Simulation summary

| Crystal | Space group | Case | Method | Remark | Result |
|---|---|---|---|---|---|
| monoclinic hafnia | P21/c | lanthanum–niobium complex (La_Hf–Nb_Hf), charge +2, spin 1, about C1 symmetry, nucleus: O with 3 Hf at 2.13 to 2.16 Å, 1 O at 2.36 Å and 1 La at 2.37 Å, 2.36 Å from the atom with the most spin | r2SCAN on HSE06 geometries | the sign means little, as η is near 1 | CQ(¹⁷O) -0.52 MHz |
| corundum (aluminum oxide) | - | hafnium–vacancy complex (Hf_Al–V_Al), charge 0, spin 1, about C1 symmetry, nucleus: O with 3 Al at 1.88 to 1.95 Å, with the most spin | r2SCAN on HSE06 geometries | - | CQ(¹⁷O) -11.8 MHz; net spin within the atom's Voronoi cell 0.722 electrons |